Relaxed structures from a DFT study of Mo3Al (Pm-3n); Cr3Si-type structure, in tension along [110]

They can include metastable forms, forms that only their symmetry keeps from distorting, and reference structures, such as a clean host or a free molecule. Many lattices were held, and may come from another functional.

The crystal (Mo3Al), relaxed in r2SCAN with its tensile strain held at 1% and its other strains free:
{"group": "Cccm", "cell": {"a": 6.968, "b": 7.064, "c": 4.937}, "sites": [["Al", "4f", 0.25, 0.25, 0.5], ["Mo", "4b", 0, 0.5, 0.25], ["Mo", "8l", 0.1252, 0.1247, 0]]}

The crystal (Mo3Al), relaxed in r2SCAN with its tensile strain held at 2.5% and its other strains free:
{"group": "Cccm", "cell": {"a": 6.93, "b": 7.169, "c": 4.924}, "sites": [["Al", "4e", 0.25, 0.25, 0], ["Mo", "4b", 0, 0.5, 0.25], ["Mo", "8l", 0.1254, 0.1242, 0.5]]}

The crystal (Mo3Al), relaxed in r2SCAN with its tensile strain held at 5% and its other strains free:
{"group": "Cccm", "cell": {"a": 6.872, "b": 7.344, "c": 4.904}, "sites": [["Al", "4e", 0.25, 0.25, 0], ["Mo", "4b", 0, 0.5, 0.25], ["Mo", "8l", 0.1257, 0.1234, 0.5]]}

The crystal (Mo3Al), relaxed in r2SCAN with its tensile strain held at 7.5% and its other strains free:
{"group": "Cccm", "cell": {"a": 6.815, "b": 7.519, "c": 4.886}, "sites": [["Al", "4e", 0.25, 0.25, 0], ["Mo", "4b", 0, 0.5, 0.25], ["Mo", "8l", 0.1259, 0.1226, 0.5]]}

The crystal (Mo3Al), relaxed in r2SCAN with its tensile strain held at 10% and its other strains free:
{"group": "Cccm", "cell": {"a": 6.763, "b": 7.693, "c": 4.867}, "sites": [["Al", "4f", 0.25, 0.25, 0.5], ["Mo", "4b", 0, 0.5, 0.25], ["Mo", "8l", 0.1259, 0.1217, 0]]}

The crystal (Mo3Al), relaxed in r2SCAN with its tensile strain held at 12.5% and its other strains free:
{"group": "Cccm", "cell": {"a": 6.711, "b": 7.868, "c": 4.848}, "sites": [["Al", "4f", 0.25, 0.25, 0.5], ["Mo", "4b", 0, 0.5, 0.25], ["Mo", "8l", 0.1258, 0.1206, 0]]}

The crystal (Mo3Al), relaxed in r2SCAN with its tensile strain held at 15% and its other strains free:
{"group": "Cccm", "cell": {"a": 6.66, "b": 8.043, "c": 4.83}, "sites": [["Al", "4e", 0.25, 0.25, 0], ["Mo", "4b", 0, 0.5, 0.25], ["Mo", "8l", 0.1255, 0.1192, 0.5]]}

The crystal (Mo3Al), relaxed in r2SCAN with its tensile strain held at 17.5% and its other strains free:
{"group": "Cccm", "cell": {"a": 6.611, "b": 8.218, "c": 4.814}, "sites": [["Al", "4e", 0.25, 0.25, 0], ["Mo", "4b", 0, 0.5, 0.25], ["Mo", "8l", 0.1251, 0.1174, 0.5]]}

The crystal (Mo3Al), relaxed in r2SCAN with its tensile strain held at 20% and its other strains free:
{"group": "Cccm", "cell": {"a": 6.565, "b": 8.393, "c": 4.799}, "sites": [["Al", "4f", 0.25, 0.25, 0.5], ["Mo", "4b", 0, 0.5, 0.25], ["Mo", "8l", 0.1246, 0.1154, 0]]}

The crystal (Mo3Al), relaxed in r2SCAN with its tensile strain held at 25% and its other strains free:
{"group": "Cccm", "cell": {"a": 6.481, "b": 8.743, "c": 4.763}, "sites": [["Al", "4e", 0.25, 0.25, 0], ["Mo", "4b", 0, 0.5, 0.25], ["Mo", "8l", 0.123, 0.1123, 0.5]]}

The crystal (Mo3Al), relaxed in r2SCAN with its tensile strain held at 27.5% and its other strains free:
{"group": "Cccm", "cell": {"a": 6.439, "b": 8.917, "c": 4.741}, "sites": [["Al", "4e", 0.25, 0.25, 0], ["Mo", "4b", 0, 0.5, 0.25], ["Mo", "8l", 0.1218, 0.1116, 0.5]]}

The crystal (Mo3Al), relaxed in r2SCAN with its tensile strain held at 22.5% and its other strains free:
{"group": "Cccm", "cell": {"a": 6.521, "b": 8.568, "c": 4.781}, "sites": [["Al", "4e", 0.25, 0.25, 0], ["Mo", "4b", 0, 0.5, 0.25], ["Mo", "8l", 0.124, 0.1142, 0.5]]}

The crystal (Mo3Al), relaxed in PBEsol with its tensile strain held at 1% and its other strains free:
{"group": "Cccm", "cell": {"a": 6.933, "b": 7.029, "c": 4.913}, "sites": [["Al", "4f", 0.25, 0.25, 0.5], ["Mo", "4b", 0, 0.5, 0.25], ["Mo", "8l", 0.1252, 0.1247, 0]]}

The crystal (Mo3Al), relaxed in PBEsol with its tensile strain held at 2.5% and its other strains free:
{"group": "Cccm", "cell": {"a": 6.894, "b": 7.134, "c": 4.901}, "sites": [["Al", "4f", 0.25, 0.25, 0.5], ["Mo", "4b", 0, 0.5, 0.25], ["Mo", "8l", 0.1255, 0.1242, 0]]}

The crystal (Mo3Al), relaxed in PBEsol with its tensile strain held at 5% and its other strains free:
{"group": "Cccm", "cell": {"a": 6.835, "b": 7.308, "c": 4.882}, "sites": [["Al", "4e", 0.25, 0.25, 0], ["Mo", "4b", 0, 0.5, 0.25], ["Mo", "8l", 0.1258, 0.1234, 0.5]]}

The crystal (Mo3Al), relaxed in PBEsol with its tensile strain held at 7.5% and its other strains free:
{"group": "Cccm", "cell": {"a": 6.777, "b": 7.482, "c": 4.864}, "sites": [["Al", "4f", 0.25, 0.25, 0.5], ["Mo", "4b", 0, 0.5, 0.25], ["Mo", "8l", 0.126, 0.1226, 0]]}

The crystal (Mo3Al), relaxed in PBEsol with its tensile strain held at 10% and its other strains free:
{"group": "Cccm", "cell": {"a": 6.723, "b": 7.656, "c": 4.844}, "sites": [["Al", "4e", 0.25, 0.25, 0], ["Mo", "4b", 0, 0.5, 0.25], ["Mo", "8l", 0.1261, 0.1217, 0.5]]}

The crystal (Mo3Al), relaxed in PBEsol with its tensile strain held at 12.5% and its other strains free:
{"group": "Cccm", "cell": {"a": 6.67, "b": 7.83, "c": 4.826}, "sites": [["Al", "4f", 0.25, 0.25, 0.5], ["Mo", "4b", 0, 0.5, 0.25], ["Mo", "8l", 0.126, 0.1206, 0]]}

The crystal (Mo3Al), relaxed in PBEsol with its tensile strain held at 15% and its other strains free:
{"group": "Cccm", "cell": {"a": 6.62, "b": 8.004, "c": 4.808}, "sites": [["Al", "4f", 0.25, 0.25, 0.5], ["Mo", "4b", 0, 0.5, 0.25], ["Mo", "8l", 0.1258, 0.1191, 0]]}

The crystal (Mo3Al), relaxed in PBEsol with its tensile strain held at 17.5% and its other strains free:
{"group": "Cccm", "cell": {"a": 6.57, "b": 8.178, "c": 4.792}, "sites": [["Al", "4e", 0.25, 0.25, 0], ["Mo", "4b", 0, 0.5, 0.25], ["Mo", "8l", 0.1256, 0.1174, 0.5]]}

The crystal (Mo3Al), relaxed in PBEsol with its tensile strain held at 20% and its other strains free:
{"group": "Cccm", "cell": {"a": 6.522, "b": 8.352, "c": 4.776}, "sites": [["Al", "4e", 0.25, 0.25, 0], ["Mo", "4b", 0, 0.5, 0.25], ["Mo", "8l", 0.1253, 0.1155, 0.5]]}

The crystal (Mo3Al), relaxed in PBEsol with its tensile strain held at 25% and its other strains free:
{"group": "Cccm", "cell": {"a": 6.433, "b": 8.7, "c": 4.738}, "sites": [["Al", "4e", 0.25, 0.25, 0], ["Mo", "4b", 0, 0.5, 0.25], ["Mo", "8l", 0.1239, 0.1126, 0.5]]}

The crystal (Mo3Al), relaxed in PBEsol with its tensile strain held at 27.5% and its other strains free:
{"group": "Cccm", "cell": {"a": 6.387, "b": 8.874, "c": 4.716}, "sites": [["Al", "4f", 0.25, 0.25, 0.5], ["Mo", "4b", 0, 0.5, 0.25], ["Mo", "8l", 0.1227, 0.1117, 0]]}

The crystal (Mo3Al), relaxed in PBEsol with its tensile strain held at 22.5% and its other strains free:
{"group": "Cccm", "cell": {"a": 6.475, "b": 8.526, "c": 4.757}, "sites": [["Al", "4f", 0.25, 0.25, 0.5], ["Mo", "4b", 0, 0.5, 0.25], ["Mo", "8l", 0.1247, 0.1143, 0]]}

The crystal (Mo3Al), relaxed in RPBE with its tensile strain held at 1% and its other strains free:
{"group": "Cccm", "cell": {"a": 7.032, "b": 7.129, "c": 4.983}, "sites": [["Al", "4e", 0.25, 0.25, 0], ["Mo", "4b", 0, 0.5, 0.25], ["Mo", "8l", 0.1252, 0.1247, 0.5]]}

The crystal (Mo3Al), relaxed in RPBE with its tensile strain held at 2.5% and its other strains free:
{"group": "Cccm", "cell": {"a": 6.993, "b": 7.235, "c": 4.97}, "sites": [["Al", "4e", 0.25, 0.25, 0], ["Mo", "4b", 0, 0.5, 0.25], ["Mo", "8l", 0.1255, 0.1242, 0.5]]}

The crystal (Mo3Al), relaxed in RPBE with its tensile strain held at 5% and its other strains free:
{"group": "Cccm", "cell": {"a": 6.935, "b": 7.412, "c": 4.951}, "sites": [["Al", "4e", 0.25, 0.25, 0], ["Mo", "4b", 0, 0.5, 0.25], ["Mo", "8l", 0.1258, 0.1233, 0.5]]}

The crystal (Mo3Al), relaxed in RPBE with its tensile strain held at 7.5% and its other strains free:
{"group": "Cccm", "cell": {"a": 6.877, "b": 7.588, "c": 4.932}, "sites": [["Al", "4e", 0.25, 0.25, 0], ["Mo", "4b", 0, 0.5, 0.25], ["Mo", "8l", 0.126, 0.1225, 0.5]]}

The crystal (Mo3Al), relaxed in RPBE with its tensile strain held at 10% and its other strains free:
{"group": "Cccm", "cell": {"a": 6.823, "b": 7.764, "c": 4.913}, "sites": [["Al", "4f", 0.25, 0.25, 0.5], ["Mo", "4b", 0, 0.5, 0.25], ["Mo", "8l", 0.126, 0.1215, 0]]}

The crystal (Mo3Al), relaxed in RPBE with its tensile strain held at 12.5% and its other strains free:
{"group": "Cccm", "cell": {"a": 6.771, "b": 7.941, "c": 4.894}, "sites": [["Al", "4e", 0.25, 0.25, 0], ["Mo", "4b", 0, 0.5, 0.25], ["Mo", "8l", 0.1259, 0.1203, 0.5]]}

The crystal (Mo3Al), relaxed in RPBE with its tensile strain held at 15% and its other strains free:
{"group": "Cccm", "cell": {"a": 6.72, "b": 8.117, "c": 4.877}, "sites": [["Al", "4e", 0.25, 0.25, 0], ["Mo", "4b", 0, 0.5, 0.25], ["Mo", "8l", 0.1257, 0.1188, 0.5]]}

The crystal (Mo3Al), relaxed in RPBE with its tensile strain held at 17.5% and its other strains free:
{"group": "Cccm", "cell": {"a": 6.671, "b": 8.294, "c": 4.861}, "sites": [["Al", "4e", 0.25, 0.25, 0], ["Mo", "4b", 0, 0.5, 0.25], ["Mo", "8l", 0.1253, 0.1168, 0.5]]}

The crystal (Mo3Al), relaxed in RPBE with its tensile strain held at 20% and its other strains free:
{"group": "Cccm", "cell": {"a": 6.624, "b": 8.47, "c": 4.845}, "sites": [["Al", "4e", 0.25, 0.25, 0], ["Mo", "4b", 0, 0.5, 0.25], ["Mo", "8l", 0.1248, 0.1147, 0.5]]}

The crystal (Mo3Al), relaxed in RPBE with its tensile strain held at 25% and its other strains free:
{"group": "Cccm", "cell": {"a": 6.54, "b": 8.823, "c": 4.808}, "sites": [["Al", "4e", 0.25, 0.25, 0], ["Mo", "4b", 0, 0.5, 0.25], ["Mo", "8l", 0.123, 0.1115, 0.5]]}

The crystal (Mo3Al), relaxed in RPBE with its tensile strain held at 27.5% and its other strains free:
{"group": "Cccm", "cell": {"a": 6.498, "b": 9.0, "c": 4.786}, "sites": [["Al", "4e", 0.25, 0.25, 0], ["Mo", "4b", 0, 0.5, 0.25], ["Mo", "8l", 0.1216, 0.1108, 0.5]]}

The crystal (Mo3Al), relaxed in RPBE with its tensile strain held at 22.5% and its other strains free:
{"group": "Cccm", "cell": {"a": 6.58, "b": 8.647, "c": 4.825}, "sites": [["Al", "4f", 0.25, 0.25, 0.5], ["Mo", "4b", 0, 0.5, 0.25], ["Mo", "8l", 0.1241, 0.1134, 0]]}
